Calculated properties

compound & space group & case & method & result \\
\hline
CuGaW2O6 & R3 & - & GGA-PBEsol & lowest Γ-point phonon frequency excluding acoustic modes (imaginary reported as negative) -163.6 cm⁻¹ \\
CaIrMnSi₂ & I4̄m2, tetragonal & - & r²SCAN & lowest Γ-point phonon frequency excluding acoustic modes (imaginary reported as negative) 161.7 cm⁻¹ \\
Ni₆GaAs & P4/mmm, tetragonal & - & PET-OMat-S (machine-learned potential) & lowest Γ-point phonon frequency excluding acoustic modes (imaginary reported as negative) 122.6 cm⁻¹ \\
Ba₂SSe & P4/mmm, tetragonal & same cell size and shape as Sr₂SSe & r²SCAN & lowest Γ-point phonon frequency excluding acoustic modes (imaginary reported as negative) 41.80 cm⁻¹; average electronic part of the relative permittivity 5.106; long-wavelength index of refraction (isotropic average) 2.260; birefringence Δn (ne − no) -0.003 \\